Simulation summary

Within DFT (PBEsol), neutral V_Ge (site 1 of 4) in ordered Si0.5Ge0.5 (P1, #1) (supercell of 32 atoms, under germanium-rich conditions) is found to have a formation energy of 3.2 eV.
Within PET-MAD-S 1.6 (machine-learned potential), neutral V_Se in Mg2Zn2S3Se (P3m1, #156) (32 atoms per supercell, pure elements as reference) is found to have a formation energy of 4.0 eV.
Within MACE-MPA-0 (machine-learned potential), neutral V_Ga (site 2 of 2) in InGa2Al2As5 (Cm, #8) (30 atoms per supercell, pure elements as reference) is found to have a formation energy of 2.8 eV.
Neutral V_N in rock-salt HfN (supercell of 32 atoms, under nitrogen-rich conditions) was studied in PET-OMAD-S (machine-learned potential), where its formation energy equals 3.3 eV.
Within DFT (PBE), a neutral In-on-Al antisite in InAlAsSb (Pmm2) (32-atom cell, from the pure elements) is found to have a formation energy of 0.3 eV.
Within DFT (PBEsol), neutral Sc_i in ScIn2Al3N6 (P3m1, #156) (36 atoms per supercell, pure elements as reference) is found to have a formation energy of 2.8 eV.
Within SevenNet-0 (machine-learned potential), a neutral Mo-on-W antisite in WMoS2Te2 (P-6m2) (24-atom cell, from the pure elements) (remark: doubtful: it includes the strain energy of another functional's geometry) is found to have a formation energy of -0.2 eV.
Neutral Te_Ti in ZrTi2SnTe8 (P2/m, #10) (24 atoms per supercell, pure elements as reference) was studied in r2SCAN+rVV10 (remark: doubtful: it includes the strain energy of another functional's geometry), where its formation energy equals 3.2 eV.
Within PET-OMAD-S (machine-learned potential), a neutral Ga-on-Al antisite (site 2 of 2) in Ga3Al2P5 (Cm) (30-atom cell, from the pure elements) is found to have a formation energy of 0.3 eV.
Neutral Cu_Ru in RuCuAl4 (R-3m, #166) (24 atoms per supercell, pure elements as reference) was studied in DFT (PBEsol) (remark: doubtful: it includes the strain energy of another functional's geometry), where its formation energy equals 0.4 eV.
Within PW91, neutral H_i in beta-Si3N4 (supercell of 28 atoms, under silicon-rich conditions) (remark: doubtful: it includes the strain energy of another functional's geometry) is found to have a formation energy of 3.7 eV.
Within DFT (PBEsol), neutral V_Fe in KFeSe2 (C2/c, #15) (32 atoms per supercell, pure elements as reference) is found to have a formation energy of 2.1 eV.
Neutral Ta_Mo in TaMoS4 (P-6m2, #187) (24 atoms per supercell, pure elements as reference) was studied in optB88-vdW (remark: doubtful: it includes the strain energy of another functional's geometry), where its formation energy equals -0.5 eV.
Neutral C_i in LaY (R3m, #160) (supercell of 24 atoms, under yttrium-rich conditions) was studied in PET-OMAD-S (machine-learned potential), where its formation energy equals -1.0 eV.
Within PET-OMat-S (machine-learned potential), a neutral Pt-on-Si antisite in Pt2Pd2GeSi (Pmmm) (24-atom cell, from the pure elements) is found to have a formation energy of 2.9 eV.
Neutral V_B (site 1 of 3) in hP12-WB2 (supercell of 48 atoms, under boron-rich conditions) was studied in PET-OMAD-S (machine-learned potential), where its formation energy equals 2.5 eV.
Within r2SCAN meta-GGA, neutral Ga_Al (site 2 of 4) in GaAl2P2As (P1, #1) (24 atoms per supercell, pure elements as reference) (remark: doubtful: it includes the strain energy of another functional's geometry) is found to have a formation energy of 0.4 eV.
Within vdW-DF-C09, neutral V_Cd in ordered CdTe0.75Se0.25 (P-43m, #215) (32 atoms per supercell, pure elements as reference) (remark: doubtful: it includes the strain energy of another functional's geometry) is found to have a formation energy of 1.9 eV.
Within r2SCAN meta-GGA, neutral V_O (site 1 of 2) in Y3ScO6 (R3, #146) (30 atoms per supercell, pure elements as reference) is found to have a formation energy of 7.2 eV.
Within PBE+D3(BJ), neutral Nb_Mo (site 3 of 3) in NbMo3S8 (Pmm2, #25) (24 atoms per supercell, pure elements as reference) is found to have a formation energy of -0.4 eV.
Within r2SCAN meta-GGA, neutral C_i in Ti2CSn MAX phase (32-atom supercell, +1.6% in-plane biaxial strain, (0001)-oriented in the ordered crystal's frame, pure-element reservoirs) (remark: doubtful: it includes the strain energy of another functional's geometry) is found to have a formation energy of 2.7 eV.
Neutral V_Al (next to 8 Al, 1 Nb and 3 Ti) in TiNbAl6 (C2/m, #12) (24 atoms per supercell, pure elements as reference) was studied in DFT-LDA (remark: doubtful: it includes the strain energy of another functional's geometry), where its formation energy equals 2.9 eV.
Within DFT (PBE), a neutral Se vacancy in a sheet of GaSe (36-atom cell, Se-rich) is found to have a formation energy of 2.7 eV.
Within DFT-LDA, neutral V_Al (next to 6 Al, 3 Ni and 3 Pd) in PdNiAl3 (P3m1, #156) (30 atoms per supercell, pure elements as reference) (remark: doubtful) is found to have a formation energy of 2.7 eV.
Neutral Si_Ge in ordered Ge1.5Si1.5N4 (P-6, #174) (28 atoms per supercell, pure elements as reference) was studied in PBEsol+D3(BJ) (remark: doubtful: it includes the strain energy of another functional's geometry), where its formation energy equals -2.7 eV.
Neutral Al_Ga (site 2 of 2) in ordered Ga0.4Al0.6Sb (Cm, #8) (30 atoms per supercell, pure elements as reference) was studied in PBE+D3(BJ) (remark: doubtful: it includes the strain energy of another functional's geometry), where its formation energy equals 0.0 eV.
Within r2SCAN meta-GGA, a neutral Sn vacancy in SnGe7 (I-42m) (32-atom cell, Sn-rich) (remark: doubtful: it includes the strain energy of another functional's geometry) is found to have a formation energy of 3.2 eV.
Neutral V_O (6-fold site) in CsNaH2O2 (Pm, #6) (48 atoms per supercell, pure elements as reference) was studied in DFT (PBEsol) (remark: doubtful: it includes the strain energy of another functional's geometry), where its formation energy equals 3.7 eV.
Neutral V_Si (next to 2 Ge and 2 Si) in GeSi2 (C2/m, #12) (biaxially strained by -3% in the (001) plane ({311} in cubic notation), cell of 36 atoms, germanium-rich conditions) was studied in PET-MAD-S 1.6 (machine-learned potential), where its formation energy equals 2.9 eV.
A neutral Hf vacancy in HfZr2CN2 (P3m1) (24-atom cell, from the pure elements) was studied in DFT (PBEsol) (remark: doubtful: it includes the strain energy of another functional's geometry), where its formation energy equals 5.9 eV.
Neutral Li_Y in Li2Y (Fd-3m, #227) (supercell of 24 atoms, under yttrium-rich conditions) was studied in r2SCAN meta-GGA (remark: doubtful: it includes the strain energy of another functional's geometry), where its formation energy equals -0.3 eV.
Within DFT (PBEsol), a neutral Ga-on-Sb antisite (next to 1 Ga and 3 In) in CuPt-ordered InGaSb2 (R3m) (28-atom cell, from the pure elements) (remark: doubtful: it includes the strain energy of another functional's geometry) is found to have a formation energy of 1.3 eV.